With HSE06-D3(BJ)//r2SCAN+rVV10, we obtain for SiH3Cl adsorbed on amorphous Si₂N₂O surface model with NH₂, OH and NH groups at respective areal densities of 1.7, 3.4 and 3.4 nm⁻² (1.18 nm² supercell) (remark: not checked against measurements; one patch of a glass that a learned potential made; the slab has a lower form) a molecular adsorption energy (negative if bound) of -0.52 eV.
Calculations on an O atom (bonded to 3 In and 1 Zn; 3.11 Å from the defect) at an O vacancy (charge +2; the missing O was bonded to 3 In and 1 Zn; nearest metals Zn at 1.9 Å, In at 2.3 Å, In at 2.6 Å, In at 2.7 Å and In at 3.2 Å) in amorphous indium zinc oxide with an atomic In:Zn ratio of 2:1 with HSE06 on r2SCAN geometries (remark: such values missed their lab check; a learned potential made the glass) yield a quadrupole coupling C_Q of ¹⁷O of -2.53 MHz.
Calculations on SiHF₃ surface species on a Mo₅Si₃(110) slab with silicon termination with rev-vdW-DF2 (remark: some starts fell apart, so it may be short-lived) yield a longest F-Si bond length within the adsorbate of 1.59 Å and a Si-H bond length within the adsorbate of 1.47 Å.
Calculations on gaseous CFClBr2 (name: dibromochlorofluoromethane) with CCSD(T)//ωB97X-D3(BJ) yield a vertical ionization energy of 10.81 eV.
With GGA-PBEsol, we obtain for an unsupported 3.05-nm-thick nanosheet with (110) faces, made of platinum (space group Fm3̄m) (22-layer slab at 300 K, current in the [11̄0] direction) (remark: not checked against measurements) a ballistic conductance per width of 75.0 G₀/nm, a ballistic conductance per cross-sectional area of 1.91 ×10¹⁵ S/m², a ratio to the bulk's ballistic conductance per area of 0.892 and a ratio to the bulk's conductivity (at the same constant relaxation time) of 0.764.
Calculations on HfO₂, polar orthorhombic Pca21 structure, O sublattice 3.12% vacant with no charge compensation (lattice-matched to the (001) plane of the polar phase at 0% biaxial strain, in its own lowest-energy orientation, Hf₃₂O₆₂ supercell) with r2SCAN+rVV10 (remark: not checked against measurements) yield a shortest edge of the pseudocubic cell of 5.015 Å, a middle edge of the pseudocubic cell of 5.025 Å and a longest edge of the pseudocubic cell of 5.230 Å.
Calculations on the zirconium–xenon neutral-atom pair in isolation (lowest state identified, spin-unrestricted SCF) with scalar-relativistic r2SCAN yield an expectation value of S² (1.4 Å apart) of 6.02, an expectation value of S² (1.5 Å apart) of 1.01, an expectation value of S² (1.6 Å apart) of 1.01, an expectation value of S² (1.8 Å apart) of 2.44, an expectation value of S² (2 Å apart) of 2.44 and an expectation value of S² (2.2 Å apart) of 6.01.
Calculations on initially bare Ir(111), after adsorbing 11.8 I per nm² (0.76 nm² cell) with rev-vdW-DF2//r2SCAN+rVV10 (remark: a rebuilt layer, which a real surface needn't reach; r2SCAN+rVV10 missed its lab check on level shifts) yield a work function of 6.18 eV and a change in work function from the unmodified surface of 0.41 eV.
Calculations on non-defect Hf-O bond near the interface of a-SiO₂ covered by a-HfO₂ (2.1 Å into the amorphous HfO2 from interface 1, total charge 0, reaction: Hf-O + H2 → Hf-H + H-O) with r2SCAN + harmonic transition-state theory (remark: one path at one site in one model; only H's modes are counted; no tunnelling; not checked against measurements) yield a kinetic isotope effect on the forward rate, hydrogen over deuterium (at 125 °C) of 1.4, a kinetic isotope effect on the forward rate, hydrogen over deuterium (at 400 °C) of 1.7, a kinetic isotope effect on the reverse rate, hydrogen over deuterium (at 125 °C) of 3.4 and a kinetic isotope effect on the reverse rate, hydrogen over deuterium (at 400 °C) of 2.3.
With r2SCAN+rVV10, we obtain for a freestanding (011̄2)-oriented α-Al₂O₃ (corundum structure, R3̄c) film 5 cation layers thick (indexed with a = 4.8 Å, b = 4.8 Å, c = 13.0 Å, no adsorbates) (remark: not checked against measurements; the k-mesh can miss a band edge) an electron affinity (from the bulk band edge, face with the higher vacuum level) of 1.91 eV and an electron affinity (from the bulk band edge, face with the lower vacuum level) of 0.04 eV.
Calculations on the Al(111)/w-Al₀.₆₇Sc₀.₃₃N(0001)/Al(111) capacitor in short circuit (8 cation planes thick, ordered alloy with zigzag chains of the rarer cation, fcc Al strained to fit the film, abrupt single-domain model, with 1/3 O added for each outermost cation at its top interface, polarized away from the top interface) with RPBE on r2SCAN+rVV10 geometries (remark: the same calculation in HSE06 missed its lab check; an electrode reconstructed) yield an electron barrier (interface that the polarization points away from) of 1.71 eV, an electron barrier (interface that the polarization points toward) of 0.86 eV, a hole barrier (interface that the polarization points away from) of 1.01 eV and a hole barrier (interface that the polarization points toward) of 1.86 eV.
With DD-r2SCAN, we obtain for a substitutional Re impurity at the Si site in alpha-quartz silica (space group P3₂21) (net spin moment: 2 μB for charge +1, 1 μB for charge 0) a transition level above valence band (+1/0) of 5.46 eV and a transition level below conduction band (+1/0) of 5.12 eV.
Calculations on CO on an otherwise clean Pd(111) surface (molecular adsorption, coverage 0.95 nm⁻²) with rev-vdW-DF2 (remark: the same calculation in r2SCAN+rVV10 missed its lab check) yield an adsorption energy (negative if bound) of -2.12 eV.
With detailed balance with unit sticking on optB88-vdW//rev-vdW-DF2, we obtain for CH₃CH₂NHCH₃* on Rh(111) (remark: the same calculation in rev-vdW-DF2 missed its lab check on binding energies) a log10 of the desorption rate constant in s⁻¹ (200 °C) of 2.3, a log10 of the desorption rate constant in s⁻¹ (300 °C) of 4.8 and a log10 of the desorption rate constant in s⁻¹ (400 °C) of 6.6.
With r2SCAN molecular dynamics, we obtain for the Ge PKA in germanium (space group Fd3̄m) (PKA coordinated by 4 Ge, 144-atom supercell, 0 K, recoil direction [-1 -0.48 0.9], 16° from the direction to a bonded neighbor, impact parameter 0.7 Å with the Ge atom 2.4 Å ahead) (remark: not checked against measurements) a threshold displacement energy (for any lasting damage) of 12.5 eV and a threshold displacement energy (for a Frenkel pair, not necessarily of the struck atom) of 12.5 eV.
With transition-state theory on ωB97M(2)//PBE0-D3(BJ), we obtain for the gas-phase reaction Pb(NMe2)4 → PbH(NMe2)3 + MeN=CH2 (remark: not checked against measurements) a log10 of the high-pressure rate constant in s⁻¹ (200 °C) of -3.2, a log10 of the high-pressure rate constant in s⁻¹ (300 °C) of 0.0 and a log10 of the high-pressure rate constant in s⁻¹ (400 °C) of 2.2.
Calculations on the reaction TaCp(CO)4* → TaCp(CO)3* + CO* on Al-terminated Al3Ta(110) with harmonic transition-state theory on RPBE//rev-vdW-DF2 (remark: the reactant is unbound in this method, so this means little) yield a log10 of the forward rate constant in s⁻¹ (200 °C) of 9.1, a log10 of the forward rate constant in s⁻¹ (300 °C) of 9.5 and a log10 of the forward rate constant in s⁻¹ (400 °C) of 9.8.
Calculations on the elementary step *PH → *H + *P on the Al/Co-terminated (110) surface of CoAl with harmonic transition-state theory on RPBE//rev-vdW-DF2 (remark: the saddle is mainly another motion than the bond's breaking) yield a log10 of the forward rate constant in s⁻¹ (200 °C) of 9.2, a log10 of the forward rate constant in s⁻¹ (300 °C) of 9.9, a log10 of the forward rate constant in s⁻¹ (400 °C) of 10.4 and a log10 of the backward rate constant in s⁻¹ (300 °C, per site at unit coverages) of 3.8.
Calculations on wurtzite AlN with 16.7% In on the cation sublattice ((0001) thin film, in-plane biaxial strain -3%, one Al₄₀In₈N₄₈ quasirandom supercell, homogeneous ferroelectric switching along the path through the planar h-BN-like configuration) with r2SCAN+rVV10 yield a mean travel of the anions relative to the cations of 1.328 Å and an effective charge of an anion over its travel of -2.90 e.
Calculations on the gas-phase bond fission of SiHFI yielding SiHF + I with r2SCAN-D4//ωB97X-D3(BJ) (remark: not checked against measurements) yield a bond dissociation energy at 0 K of 2.28 eV.
Calculations on scission of surface-bound CH₃CH(CH₂)NC(CH₃)NCH(CH₃)CH₃ into surface-bound CH₃CH(CH₃)NC(CH₃)N and CH₃CHCH₂ on the Al/Ni termination of NiAl(110) with optB88-vdW//rev-vdW-DF2 (remark: the same calculation in rev-vdW-DF2 missed its lab check) yield an activation barrier from the adsorbed reactant of 0.71 eV.
With r²SCAN, we obtain for a Zn atom (bonded to 3 O and 1 H; to 4 O without the defect; 1.74 Å from the defect) at an O vacancy holding one H (charge +1; as H on metal; the missing O was bonded to 1 Ga and 2 Zn; nearest metals Zn at 1.9 Å, Ga at 1.9 Å, Zn at 2.3 Å, Zn at 3.5 Å and In at 3.6 Å) in In-Ga-Zn oxide (amorphous, 1:1:4 metal atomic ratio) (remark: not checked against measurements; a learned potential made the glass; without the cell's charged background, about 0.2 eV higher per unit of positive charge; with the core hole its sign may differ) an initial-state Zn 1s binding-energy shift (relative to its element's mean in the defect-free film) of 0.77 eV and an initial-state Zn 1s binding-energy shift (relative to the same atom without the defect) of 1.08 eV.
Calculations on the reaction Ru(tmm)(CO)3 → Ru(tmm)(CO)2* + CO (Ru(tmm)(CO)3 = tricarbonyl(trimethylenemethane)ruthenium) at a full inhibitor layer of (dimethylamino)trimethylsilane (bound by SiMe3(NMe2) + H* → SiC3H9* + C2H7N; 2.5 per nm²), less one molecule per cell, on amorphous HfO₂ with 6.7 OH per 100 Å² of surface (1.19 nm² supercell) with HSE06-D3(BJ)//r2SCAN+rVV10 (remark: not checked against measurements; an unconfirmed saddle; one patch of a glass that a learned potential made; the top may be a constrained point on the way into the layer) yield a transition-state energy (relative to the separated reactants) of 1.07 eV, an activation barrier (from the adsorbed state) of 1.98 eV and a shift of the transition-state energy by the inhibitor (inhibited less uninhibited surface, each at its best site) of 0.36 eV.
With r2SCAN+rVV10, we obtain for the etch step (*Si)2(*SiH)SiF + HF(g) + NH3(g) → (*Si)(*SiH)SiF2 + *SiH + NH3(g) (HF breaking the Si-Si back bond, with NH3 as the proton's relay) on silicon (100)-(2×1) with a single hydrogen on each dimer atom (1.18 nm² surface cell) (remark: this method missed its lab check on barriers) an activation barrier (from the adsorbed state) of 0.82 eV, a transition-state energy (relative to the separated reactants) of -0.25 eV and a reverse barrier (from the adsorbed products) of 0.90 eV.
With PBE0-D3(BJ), we obtain for the gas-phase reaction SiH2(OMe2) → SiH2 + Me2O (remark: not checked against measurements) a bond dissociation enthalpy at 298 K of 89.1 kJ/mol and a reaction entropy at 298 K and 1 bar of 137 J/(mol K).
Calculations on the step edge parallel to [11̄1] between (110) terraces of molybdenum disilicide (C11b structure, unreconstructed, one layer high, from the vicinal (2 1 -1) surface with terraces 5.9 Å wide, third lowest-energy edge termination in PBEsol at midway chemical potentials, whose least coordinated atom is Mo with 5 neighbours, with 1 fewer Si atom per period than the crystal and its terraces would have, for the Si atom with 9 neighbours within 3.13 Å) with GGA-PBEsol yield an outward displacement from the bulk site (normal to the vicinal surface) of 0.08 Å and a mean change in its bond lengths from the bulk of 0.0 %.
Calculations on a substitutional C impurity at the O site in c-indium oxide with DD-RSH-CAM yield a distance from the C atom to its nearest neighbour, O (charge +4) of 1.28 Å, a displacement of the C atom from the lattice site (charge +4) of 2.06 Å, a distance from the C atom to its nearest neighbour, O (charge +2) of 1.31 Å, a displacement of the C atom from the lattice site (charge +2) of 0.98 Å, a distance from the C atom to its nearest neighbour, In (charge -1) of 2.14 Å and a displacement of the C atom from the lattice site (charge -1) of 0.14 Å.
With r2SCAN ΔSCF on r2SCAN+rVV10 geometries, we obtain for a C atom (in C8H10O2Ru; bonded to 3 C and Ru; one of 2 alike) of the adsorbed product of the step Ru(dmbd)(CO)3 → Ru(dmbd)(CO)2* + CO* (dmbd = 2,3-dimethylbutadiene) on TiN(100) (clean surface) (surface coverage 0.86 nm⁻²) (remark: not checked against measurements; the product may have lower forms; a charge-transfer final state, so the main line may lie higher) a core-level C 1s binding-energy shift (relative to C bonded to 3 C and Ru in gaseous Ru(dmbd)(CO)3, after adding the adsorbate-free surface's work function) of -3.24 eV and a final-state (screening) part of the C 1s shift (relative to C bonded to 3 C and Ru in gaseous Ru(dmbd)(CO)3, after adding the adsorbate-free surface's work function) of -1.71 eV.
With ωB97M-V/C-PCM//B3LYP-D4 with no outer waters, we obtain for the aqueous equilibrium [Cd(HO2)2(H2O)4] + HO2⁻ ⇌ [Cd(HO2)3(H2O)2]⁻ + 2 H2O (ligand, in any protonation state: peroxide) (remark: the same calculation in ωB97M-V/SMD missed its lab check) a log10 of the binding constant at 25 °C of 10.1.
With DD-PBE0 on HSE06 geometries, we obtain for a complex of a substitutional Al impurity at the Ga site and the O self-interstitial in IGZO (space group P2/m) (Ga and Zn ordered in rows, charge +1, spin 1/2, about Cs symmetry, nucleus: O with 1 O at 1.31 Å and 2 In at 2.27 Å, part of the defect, 1.31 Å from the atom with the most spin) an isotropic ¹⁷O hyperfine coupling a of -33.7 MHz, an axial ¹⁷O hyperfine coupling b (A∥ = a + 2b) of -77.2 MHz, a quadrupole coupling eQVzz/h of ¹⁷O of 16.0 MHz and a net spin on the atom (in its Voronoi cell) of 0.426 electrons.
Calculations on magnesium oxide (space group Fm3̄m) (fully relaxed (111)[112̄] shear deformation) with r²SCAN (remark: past the first instability in r2SCAN) yield a distance between the Mg-O neighbours that the load stretches most (at 21% shear strain) of 2.256 Å, a distance between the Mg-O neighbours that the load stretches most (at 24.5% shear strain) of 2.290 Å, a distance between the Mg-O neighbours that the load stretches most (at 28% shear strain) of 2.326 Å, a distance between the Mg-O neighbours that the load stretches most (at 31.5% shear strain) of 2.363 Å, a distance between the Mg-O neighbours that the load stretches most (at 35% shear strain) of 2.402 Å and a distance between the Mg-O neighbours that the load stretches most (at 38.5% shear strain) of 2.443 Å.
Calculations on interstitial In (Inᵢ) diffusion in zincite (zinc oxide) (path: the lowest for long-range travel within one plane, charge +3) with GGA-PBEsol (remark: depends on the cell's size; not checked against measurements) yield a migration barrier of 1.26 eV, a migration volume (positive if pressure raises the barrier) of -0.1 Å³, a slope of the migration barrier with tensile biaxial strain in the (001) plane of 37 meV/%, a slope of the migration barrier with tensile strain under uniaxial stress along [100] (minimum over orientations) of -10 meV/% and a slope of the migration barrier with tensile strain under uniaxial stress along [100] (maximum over orientations) of 25 meV/%.